{"formula": "LuCrO4", "sg": "I4122", "xc": "r²SCAN+U", "magnitude of e²qQ/h at the Cr site [MHz]": 38.6, "highest nuclear quadrupole resonance frequency of chromium [MHz]": 20.2, "EFG V_zz (O) [×10²¹ V/m²]": 4.19, "EFG asymmetry parameter η at the O site": 0.95, "magnitude of e²qQ/h at the O site [MHz]": 2.60, "highest nuclear quadrupole resonance frequency of oxygen [MHz]": 0.693}
{"formula": "LaGa3(BO3)4", "sg": "R32", "xc": "r²SCAN", "magnitude of e²qQ/h at the Ga site [MHz]": 4.68, "highest nuclear quadrupole resonance frequency of gallium [MHz]": 2.57}
{"formula": "Al2Mg2Sr", "sg": "I4/mmm, tetragonal", "xc": "r²SCAN", "magnitude of e²qQ/h at the Mg site [MHz]": 2.05, "highest nuclear quadrupole resonance frequency of magnesium [MHz]": 0.615, "EFG V_zz (Al) [×10²¹ V/m²]": -0.98, "EFG asymmetry parameter η at the Al site": 0.00, "magnitude of e²qQ/h at the Al site [MHz]": 3.46, "highest nuclear quadrupole resonance frequency of aluminum [MHz]": 1.04}
{"formula": "post-perovskite sodium magnesium trifluoride", "xc": "r²SCAN", "magnitude of e²qQ/h at the Mg site [MHz]": 3.82, "highest nuclear quadrupole resonance frequency of magnesium [MHz]": 1.11}
{"formula": "SnZrLa", "sg": "P4/nmm, tetragonal", "xc": "r²SCAN", "magnitude of e²qQ/h at the Zr site [MHz]": 7.18, "highest nuclear quadrupole resonance frequency of zirconium [MHz]": 2.15, "EFG V_zz (Sn) [×10²¹ V/m²]": 0.13, "EFG asymmetry parameter η at the Sn site": 0.00}
{"formula": "Ga3GdCaO7", "sg": "Cmm2, orthorhombic", "xc": "r²SCAN", "magnitude of e²qQ/h at the Gd site [MHz]": 750, "highest nuclear quadrupole resonance frequency of gadolinium [MHz]": 375}
{"formula": "Pd4LaSi2", "sg": "P4_2/mnm, tetragonal", "xc": "r²SCAN", "magnitude of e²qQ/h at the Pd site [MHz]": 65.1, "highest nuclear quadrupole resonance frequency of palladium [MHz]": 17.4, "EFG V_zz (Si) [×10²¹ V/m²]": -0.28, "EFG asymmetry parameter η at the Si site": 0.70}
{"formula": "NaTlZrCl6", "sg": "P-31c", "xc": "r²SCAN+rVV10", "magnitude of e²qQ/h at the Cl site [MHz]": 12.0, "highest nuclear quadrupole resonance frequency of chlorine [MHz]": 6.06}
{"formula": "In2Au4CuLa", "sg": "R-3m, rhombohedral", "xc": "r²SCAN", "magnitude of e²qQ/h at the Cu site [MHz]": 8.22, "highest nuclear quadrupole resonance frequency of copper [MHz]": 4.11, "EFG V_zz (In) [×10²¹ V/m²]": 2.91, "EFG asymmetry parameter η at the In site": 0.00, "magnitude of e²qQ/h at the In site [MHz]": 54.4, "highest nuclear quadrupole resonance frequency of indium [MHz]": 9.06}
{"formula": "NiTaB", "sg": "Cmcm, orthorhombic", "xc": "r²SCAN", "magnitude of e²qQ/h at the Ni site [MHz]": 9.56, "highest nuclear quadrupole resonance frequency of nickel [MHz]": 4.79, "EFG V_zz (B) [×10²¹ V/m²]": -0.11, "EFG asymmetry parameter η at the B site": 0.43, "magnitude of e²qQ/h at the B site [MHz]": 0.111, "highest nuclear quadrupole resonance frequency of boron [MHz]": 0.057}
{"formula": "LuNiGe", "sg": "Pnma", "xc": "r²SCAN", "magnitude of e²qQ/h at the Ni site [MHz]": 11.3, "highest nuclear quadrupole resonance frequency of nickel [MHz]": 6.13, "EFG V_zz (Ge) [×10²¹ V/m²]": 6.48, "EFG asymmetry parameter η at the Ge site": 0.31, "magnitude of e²qQ/h at the Ge site [MHz]": 30.7, "highest nuclear quadrupole resonance frequency of germanium [MHz]": 5.08}
{"formula": "Sn2NiMgLa", "sg": "P4/nmm, tetragonal", "xc": "r²SCAN", "magnitude of e²qQ/h at the Mg site [MHz]": 2.91, "highest nuclear quadrupole resonance frequency of magnesium [MHz]": 0.872, "EFG V_zz (Ni) [×10²¹ V/m²]": -1.40, "EFG asymmetry parameter η at the Ni site": 0.00, "magnitude of e²qQ/h at the Ni site [MHz]": 5.50, "highest nuclear quadrupole resonance frequency of nickel [MHz]": 2.75}